[r2SCAN-D4//PBE0-D3(BJ)] gas-phase reaction [Ba(OiPr)2]2 → 2 Ba(OiPr)2 (remark: not checked against measurements): enthalpy change of dissociation at 298 K = 206.4 kJ mol⁻¹
[ωB97M(2)//PBE0-D3(BJ)] the gas-phase reaction [MoMe5]2 → 2 MoMe5 (remark: not checked against measurements; a ground state's spin is unsure; the dimer is a loose pair): enthalpy change of dissociation at 298 K = 12.3 kJ mol⁻¹
[r2SCAN-D4//PBE0-D3(BJ)] gas-phase reaction [B(iBu)3]2 → 2 B(iBu)3 (remark: not checked against measurements; the dimer is a loose pair): enthalpy change of dissociation at 298 K = 26.0 kJ mol⁻¹
[r2SCAN-D4//PBE0-D3(BJ)] gas-phase reaction [Zn(Me-amd)2]2 → 2 Zn(Me-amd)2, Me-amd: N,N'-dimethylacetamidinato (remark: not checked against measurements): enthalpy change of dissociation at 298 K = 141.0 kJ mol⁻¹
[PBE0-D3(BJ)] gas-phase reaction [NiBr2]2 → 2 NiBr2 (remark: not checked against measurements; a ground state's spin is unsure): enthalpy change of dissociation at 298 K = 131.8 kJ mol⁻¹, ΔS_rxn at 298 K and 1 bar = 149 J/(mol K)
[ωB97M-V//PBE0-D3(BJ)] gas-phase reaction Ta2Br10 → 2 TaBr5 (remark: not checked against measurements): ΔH_d at 298 K (dissociation) = 60.8 kJ mol⁻¹
[PBE0-D3(BJ)] gas-phase reaction [Lu(OMe)3]2 → 2 Lu(OMe)3 (remark: not checked against measurements): enthalpy change of dissociation at 298 K = 273.7 kJ mol⁻¹, ΔS_rxn at 298 K and 1 bar = 231 J/(mol K)
[ωB97M-V//PBE0-D3(BJ)] gas-phase reaction [GaH2(NEt2)]2 → 2 GaH2(NEt2) (remark: not checked against measurements): enthalpy change of dissociation at 298 K = 196.1 kJ mol⁻¹, reaction Gibbs energy, Δ_rG, at T = 298 K and p = 1 bar = 129 kJ mol⁻¹, reaction Gibbs energy, Δ_rG, at T = 500 K and p = 1 bar = 84 kJ mol⁻¹, reaction Gibbs energy, Δ_rG, at T = 700 K and p = 1 bar = 40 kJ mol⁻¹
[CCSD(T)//PBE0-D3(BJ)] the gas-phase reaction [In(OMe)]2 → 2 In(OMe) (remark: not checked against measurements): enthalpy change of dissociation at 298 K = 160.4 kJ mol⁻¹
[PBE0-D3(BJ)] gas-phase reaction [SrMe2]2 → 2 SrMe2 (remark: not checked against measurements): enthalpy change of dissociation at 298 K = 217.1 kJ mol⁻¹, ΔS_rxn at 298 K and 1 bar = 176 J/(mol K)
[ωB97M(2)//PBE0-D3(BJ)] gas-phase reaction [AlH2I]2 → 2 AlH2I (remark: not checked against measurements): enthalpy change of dissociation at 298 K = 120.1 kJ mol⁻¹
[ωB97M-V//PBE0-D3(BJ)] gas-phase reaction [VEt4]2 → 2 VEt4 (remark: not checked against measurements; spin-contaminated; a ground state's spin is unsure; a species has a lower, rearranged form; the dimer is a loose pair): enthalpy change of dissociation at 298 K = 15.2 kJ mol⁻¹, reaction Gibbs energy, Δ_rG, at T = 298 K and p = 1 bar = -37 kJ mol⁻¹, reaction Gibbs energy, Δ_rG, at T = 500 K and p = 1 bar = -76 kJ mol⁻¹, reaction Gibbs energy, Δ_rG, at T = 700 K and p = 1 bar = -115 kJ mol⁻¹